Computed values

compound; space group; system; theory; remark; result
MoP; P-6m2; free-standing 0.65 nm thick (11-20) film, 4 atomic layers, 300 K, current along [1-100]; r2SCAN; not checked against measurements; "ballistic electrical conductance per unit transverse length 2.58 G₀/nm; Sharvin conductance per unit cross section GSh/A 0.309 ×10¹⁵ S/m²; bulk-normalized ballistic conductance per area 0.521; electrical conductivity normalized to the bulk value for the same constant relaxation time 0.193"
amorphous InGaZnO4 (cooled at 270 K/ps); -; "O atom (bonded to 2 Ga and 1 Zn; 2.50 Å from the defect) at an O vacancy (charge 0; the missing O was bonded to 2 In, 1 Ga and 1 Zn; nearest metals Zn at 1.8 Å, In at 1.9 Å, In at 2.7 Å, Ga at 3.3 Å and Ga at 3.5 Å)"; r2SCAN; "such values missed their lab check; a learned potential made the glass; includes a lasting rearrangement of the glass"; "¹⁷O quadrupole coupling C_Q (eQV_zz/h) 4.95 MHz; ηQ 0.34"
bare Cu(111); -; "reaction [C6H6N]* + Ru(EtCp)2 → EtCp* + [C6H6N]Ru(EtCp) (Ru(EtCp)2 = bis(ethylcyclopentadienyl)ruthenium) at a full inhibitor layer of aniline (bound by aniline → C6H6N* + ½ H2; 5.4 per nm²), less one molecule per cell,, 1.48 nm² cell"; r²SCAN+rVV10; "not checked against measurements; a surface atom is drawn up, over an unknown barrier"; reaction energy from the separated reactants to the separated products 4.37 eV
In2O3 in the amorphous phase; -; "O atom (neighbours In at 2.05 Å (which has 4 O), In at 2.14 Å (4 O), In at 2.24 Å (6 O), In at 2.51 Å (6 O); 1.92 Å from the defect) at an O vacancy holding one H (charge -1; as H on metal; the missing O was bonded to 3 In; nearest metals In at 1.8 Å, In at 1.9 Å, In at 2.2 Å, In at 3.5 Å and In at 3.5 Å)"; r2SCAN; "such values missed their lab check; a learned potential made the glass; it may ionize in a larger cell; metals trap two of the electrons, and in HSE06 such forms are almost never as stable as charge +1"; "¹⁷O quadrupole coupling C_Q (eQV_zz/h) 3.90 MHz; ηQ 0.33"